HfSnCl8 (P2), -3% strain applied along the [100] axis by PET-MAD-S 1.6+D3(BJ) (machine-learned potential) -> volume 26.7 Å³/atom
Ga2SeS, 2D sheet by HSE06@PBE -> calculated lowest direct bandgap 3.313 eV
Rb2AgBiCl6 (P4/mmm) by PET-MAD-S 1.6 (machine-learned potential) -> volume 32.0 Å³/atom
La2Pd3IrSi4 (P4mm) by DFT (r2SCAN) -> calculated bandgap energy 0.00 eV
Fe3Co2 (I4/mmm), (001) biaxial strain, ε = +1.5% by DFT-PBEsol -> net spin moment 2.27 Bohr magnetons per atom
Pb5Sb (R32) by DFT-PBEsol -> density ρ 10.91 g cm⁻³, avg. NN distance r_NN 3.438 Å, a 5.967 Å, c 17.14 Å, ⟨d⟩ from the Pb site to its 12 NNs 3.464 Å
Rb2Ni3S4 (Fmmm), -0.75% strain applied along the [010] axis by PET-OMat-S+D3(BJ) (machine-learned potential) -> strain energy 0.188 meV/atom, uniaxial stress (+ tensile, − compressive) -0.392 GPa
LaHg2 (P6/mmm) by rVV10 -> DOS near E_F (about ±0.2 eV) 0.775 states/eV per atom